Computed values

1. TaNbAsP (Pc), +0.5% biaxial strain in the (010) plane: SevenNet-l3i5 (machine-learned potential) energy relative to the unstrained cell 1.006 meV/atom, mean in-plane stress, positive in tension 1.873 GPa
2. orthorhombic BeZn₂SSe₂ (Imm2): DFT-r2SCAN density 4.618 g/cm³, mean distance to the nearest neighbour 2.306 Å, lattice constant a 3.798 Å, lattice constant b 3.817 Å, lattice constant c 16.36 Å, mean distance from the Be site to its 4 nearest neighbours 2.231 Å
3. rhombohedral MgLu₂HfO₆ (R3̄): HSEsol elastic constant C13 38.51 GPa, elastic constant C33 136.3 GPa, elastic constant C44 48.16 GPa, Poisson's ratio (Hill average) 0.241, longitudinal speed of sound in a polycrystal 5.036 km/s, transverse speed of sound in a polycrystal 2.943 km/s
4. HgZnCd2SSe3 (Cm): Stillinger-Weber (force field) shear modulus (Hill average) 29.27 GPa, Young's modulus (Hill average) 75.48 GPa, highest zone-centre vibration of the computed cell 407.5 cm⁻¹, energy of mixing from HgZn3SSe3 and HgCd3SSe3 in the Cm structure 4.971 meV/atom, Poisson's ratio (Hill average) 0.289, longitudinal speed of sound in a polycrystal 4.014 km/s
5. tetragonal CsAgH₂I₄ (I422): DFT-r2SCAN density 4.521 g/cm³, mean distance to the nearest neighbour 2.352 Å, lattice constant a 8.078 Å, lattice constant c 8.447 Å, mean distance from the Ag site to its 8 nearest neighbours 3.675 Å
6. monoclinic CuNbO₃ (C2/m): DFT-r2SCAN shortest distance from O to its first shell of neighbours 1.790 Å, longest distance from O to its first shell of neighbours 2.057 Å
7. trigonal Mg₂CdZn₃Se₆ (P3m1): BLYP volume 27.2 Å³ per atom
8. tetragonal Cu₂GaBTe₄ (I4̄), -1% uniaxial strain along [100]: SevenNet-l3i5+D3(BJ) (machine-learned potential) energy relative to the unstrained cell 0.301 meV/atom, uniaxial stress, positive in tension -0.379 GPa
9. D022 VPd₃ (I4/mmm), -1% biaxial strain in the (001) plane: DFT-HSE06 (remark: doubtful: the run may have ended in a false, metastable or unconverged electronic or spin state) density of states within about 0.2 eV of the Fermi level 0.314 states/eV per atom, spin polarisation near the Fermi level 13.28 %, largest spin moment on one atom 1.339 μB, mean in-plane stress, positive in tension -2.434 GPa
10. cubic strontium chloride, -2.4% uniaxial strain along [110]: G0W0+BSE binding energy of the lowest direct exciton 0.760 eV, refractive index at 589 nm with excitons 1.779 [experiment: unstrained SrCl2 (Fm-3m): refractive index 1.65 (at 589 nm)]
11. In2PdNi (P4/mmm), on the lattice of Mg2PdNi: vdW-DF2 (remark: doubtful: it relaxed to a cell whose proportions differ from the given one's by over 8%) net magnetic moment 0.00 μB per atom
12. tetragonal V₅Al (P4/mmm): DFT-PBEsol bulk modulus 175 GPa
13. tetragonal BaBe₂Sb₂ (I4/mmm): SCAN volume 24.4 Å³ per atom
14. monoclinic Ag₂HgGeSSe₃ (Cm), +1% biaxial strain in the (001) plane: DFT-r2SCAN (remark: without LO-TO splitting) highest zone-center phonon frequency 353 cm⁻¹
15. Zr3S2Se4 (P3m1): CAM-B3LYP calculated smallest direct gap 4.231 eV
16. hexagonal ScTi₂B₆ (P6/mmm): DFT-r2SCAN resistivity from phonons at 300 K (in the basal plane) 6.235 μΩ cm, resistivity from phonons at 300 K (along c) 7.835 μΩ cm, electron-phonon coupling constant λ 0.204, electrons' mean free path at 300 K 21.14 nm